Calculated properties

Formula, System, Theory, Remark, Initial-state ΔBE(O 1s) vs. the O mean in the defect-free film [eV], Initial-state ΔBE(O 1s) vs. the same atom without the defect [eV]
glassy In2O3, "O atom (bonded to 4 In; 3.50 Å from the defect) at an O vacancy (charge 0; the missing O was bonded to 4 In; nearest metals In at 1.9 Å, In at 2.0 Å, In at 2.4 Å, In at 2.5 Å and In at 3.6 Å)", r²SCAN, not checked against measurements; a learned potential made the glass; it may ionize in a larger cell; with the core hole its sign may differ, 0.21, -0.15
Ga-Zn-O in the amorphous phase (Ga:Zn at. ratio 5:1), "O atom (bonded to 3 Ga; 3.55 Å from the defect) at interstitial H (charge -1; as H on metal; nearest metals Ga at 1.7 Å, Ga at 1.8 Å, Ga at 2.8 Å, Ga at 3.0 Å and Ga at 3.6 Å)", r²SCAN, "not checked against measurements; a learned potential made the glass; usually not the lowest form at this charge; includes a lasting rearrangement of the glass; without the cell's charged background, about 0.2 eV higher per unit of positive charge; with the core hole its sign may differ", -0.84, -0.20
amorphous oxide with a metal composition of In:Ga:Zn = 1:1:2, "O atom (bonded to 1 In, 1 Ga and 1 Zn; 2.73 Å from the defect) at an O vacancy with one H 2.2 Å away (charge -1; as H on metal; the missing O was bonded to 2 Ga and 1 Zn; the metals nearest to the vacant site are Ga at 1.6 Å, Zn at 1.7 Å, Ga at 2.7 Å, Zn at 3.1 Å and Zn at 3.2 Å)", r²SCAN, "not checked against measurements; a learned potential made the glass; metals trap two of the electrons, and in HSE06 such forms are almost never as stable as charge +1; includes a lasting rearrangement of the glass; without the cell's charged background, about 0.2 eV higher per unit of positive charge; with the core hole its sign may differ", -0.24, -0.15
In-Zn-O in the amorphous phase (In:Zn at. ratio 2:1), "O atom (bonded to 4 Zn; 2.71 Å from the defect) at interstitial H (charge +1; as a hydroxyl; nearest metals Zn at 2.4 Å, Zn at 2.5 Å, Zn at 2.5 Å, In at 2.8 Å and Zn at 2.9 Å)", r²SCAN, "not checked against measurements; a learned potential made the glass; without the cell's charged background, about 0.2 eV higher per unit of positive charge; with the core hole its sign may differ", -0.25, 0.10